First-principles data

At the r²SCAN-D4//ωB97X-D3(BJ) level, the gas-phase dissociative electron attachment e⁻ + IrMeCl2 → IrCl2⁻ + CH3 (remark: not checked against measurements) shows an E_th (thermochemical, 0 K) of -0.52 eV. According to optB88-vdW//rev-vdW-DF2, CH2OH* dissociation into CH2* and OH* on the Hf/N-terminated HfN(100) surface (remark: not checked against measurements; the program warned about an electronic state) has a reaction energy with each species adsorbed separately of -1.21 eV. According to r²SCAN, a Ru_i center in ordered PbZr0.5Ti0.5O3 in R3m, #160 (remark: this charge state isn't settled) has a shortest Ru–O separation, defect charge +6 of 1.87 angstrom, a shortest Ru–O separation, defect charge +5 of 1.92 angstrom, a shortest Ru–O separation, defect charge +4 of 1.92 angstrom, a shortest Ru–O separation, defect charge +2 of 2.12 angstrom, a shortest Ru–O separation, defect charge +1 of 2.13 angstrom and a shortest Ru–O separation, defect charge 0 of 2.12 angstrom. According to RPBE, off-center substitutional O at the Rh site in elemental rhodium in Fm-3m, #225 (remark: not checked against measurements) has a ΔE_f relative to the most stable O site of 0.21 eV.